Calculated properties

LDA run on TiNi3Ge2 (space group P63/mmc), Si substituting for Ge, 1 in 12 finished: density of states within about 0.4 eV of the Fermi level = 0.708 states/eV per atom
r²SCAN+rVV10 run on YAlO2S (space group P4mm) finished: energy of formation = -3.14 eV/atom
HSE06 run on intermetallic BaCaZn, thin film exposing the (110) face, about 11 Å thick, with Eu for the outermost Ba finished: work function = 2.87 eV
vdW-DF2 run on ScTiNi (space group Pnma), (001) surface, 3.7 Å film finished: density of states within about 0.2 eV of the Fermi level = 1.616 states/eV per atom
r2SCAN run on BaRa3F8 (space group Pm-3m) finished: volume = 21.3 Å³/atom
MACE-MPA-0 (machine-learned potential) run on rutile RuO2 (110), 9.5 Å film finished: surface energy = 1.12 J/m2
SG4 run on RbGaBiH (space group P3m1), Te substituting for Bi, 11.1% Te finished: calculated gap between filled and empty levels = 0.000 eV
PBEsol run on intermetallic TiV3 (001) (space group P4/nmm), 12.5 Å film finished: surface energy = 1.52 J/m2
SG4 run on hafnium silicide Hf5Si4 (space group P4_12_12), point defect As_Si (site 1 of 2), 1 in 16 (remark: doubtful: it includes the strain energy of another functional's geometry) finished: substitution energy = -0.23 eV
optPBE-vdW run on intermetallic SrMgPt2Sn (space group I-4m2) finished: density of states within about 0.4 eV of the Fermi level = 0.476 states/eV per atom
PBEsol run on intermetallic HfTiMnRh (110) (space group P4mm), 10.9 Å film finished: surface energy = 2.49 J/m2
HSE06 run on magnesium silicide Mg5Si3 (space group I4/mcm), point defect Pb_Si (5-fold site), 8.33% Pb finished: density of states within about 0.4 eV of the Fermi level = 0.263 states/eV per atom
PBEsol run on titanium molybdenum silicide Ti2Mo3Si4 (space group P2_1/c), (100)-oriented surface, 12.3 Å film finished: surface energy = 2.12 J/m2
MACE-MPA-0 (machine-learned potential) run on intermetallic Y2Ir3Zn (space group R-3m), point defect V_Y^0, 24-atom cell, from the pure elements finished: defect formation energy = 2.33 eV
mBEEF run on Gd2Ti2O7 pyrochlore finished: largest spin moment on one atom = 6.817 μB; vs experiment: ordered moment 7 μB (pyrochlore, polycrystal, for Gd, 0.8 K, on the ordered three quarters of Gd spins, intermediate phase, 160Gd-enriched, polarised neutron diffraction)
DD-RSH-CAM run on strontium hafnium oxide SrHfO3 (space group Ima2) finished: calculated band gap = 6.05 eV; vs experiment: SrHfO3 (cubic perovskite, Pm-3m): band gap 6.1 eV